CaSnN2 [R-3m], electrons by r²SCAN + SOC => maximum power factor divided by relaxation time at 300 K 1.8 ×10¹⁰ W/(m K² s), maximum power factor divided by relaxation time at 600 K 4.9 ×10¹⁰ W/(m K² s), maximum power factor divided by relaxation time at 900 K 8.8 ×10¹⁰ W/(m K² s)
RhGa3 [P42/mnm], electrons by r²SCAN + SOC (remark: The undoped crystal's own electrons and holes change the coefficient by 10 μV/K or more up to 10²¹ per cm³ at 300 K, up to 10²¹ at 600 K and up to 10²¹ at 900 K, and the second set's often at heavier doping and lower temperature too. Those values, of which some even have their sign reversed, hang on the overlap, and on giving electrons and holes the same relaxation time. HSE06 gives these bands no gap) => maximum power factor divided by relaxation time at 300 K 2.0 ×10¹⁰ W/(m K² s), maximum power factor divided by relaxation time at 600 K 5.7 ×10¹⁰ W/(m K² s), maximum power factor divided by relaxation time at 900 K 10 ×10¹⁰ W/(m K² s)